Simulation summary

Compound, Space group, System, Method, Result
ordered CdTe0.8S0.2, R3m, carriers: both, "HSE06 with spin-orbit coupling where it matters, at 300 K", HSE06 electron DOS mass 0.13 m0; HSE06 hole DOS mass 0.50 m0
GaAlSi2As2, P3m1, -, "HSE06 with spin-orbit coupling where it matters, at 300 K", HSE06 electron DOS mass 2.19 m0
BeGaAsTe, P3m1, -, "HSE06 with spin-orbit coupling where it matters, at 300 K", HSE06 electron DOS mass 0.24 m0
CuAu-ordered Ga0.5Al0.5As, -, -, "HSE06 with spin-orbit coupling where it matters, at 300 K", HSE06 electron DOS mass 0.29 m0
AlSiTe, R-3m, -, "HSE06 with spin-orbit coupling where it matters, at 300 K", HSE06 electron DOS mass 2.07 m0
ZnGa4ON4, R3m, -, "HSE06 with spin-orbit coupling where it matters, at 300 K", HSE06 electron DOS mass 0.21 m0
Ga7AsN8, Cmc21, carriers: electrons, "HSE06 with spin-orbit coupling where it matters, at 300 K", HSE06 electron DOS mass 1.56 m0